1. Sr4Mg4Ga3Sn [Pm]: PET-OMat-S (machine-learned potential) transverse speed of sound in a polycrystal 2.166 km/s, elastic Debye temperature 234.8 K
2. Co4Ni3 [Immm], (100) surface, 3.6 Å film: vdW-DF-cx magnetic moment 1.3 μB per atom
3. Fe2Pd8Ag [C2/m]: HSE12 magnetic moment 0.8 μB per atom
4. cubic MoC [Fm-3m]: PET-MAD-S 1.6 (machine-learned potential) volume 10 Å³ per atom